Sr2BiGaS5 [No. 36], at 600 K
functional: r²SCAN+rVV10
median phonon group velocity (heat-carrying modes, minimum-κ direction): 1.7 km s⁻¹
median phonon lifetime (heat-carrying modes, minimum-κ direction): 11 ps

Cu2SO4 [No. 15]
functional: r2SCAN
α_e: 3.19
polaron binding energy for electrons: 109 meV
electron polaron effective mass: 1.6 m_0
Frohlich coupling strength for holes: 6.28
effective LO phonon energy ħω_LO: 33 meV

Ac3O4I [No. 123], at 600 K
functional: r2SCAN
lattice thermal conductivity κ_L in the a direction: 2.6 W/m-K
lattice thermal conductivity along the b axis: 2.6 W/m-K
lattice thermal conductivity along the c axis: 0.44 W/m-K

SrSnTeO6 [No. 149]
functional: r2SCAN
vibrational free energy at 50 K: 69 meV/atom
vibrational free energy at 100 K: 67 meV/atom
vibrational free energy at 200 K: 58 meV/atom
vibrational free energy at 298 K: 41 meV/atom
vibrational free energy at 600 K: -45 meV/atom
vibrational free energy at 1000 K: -213 meV/atom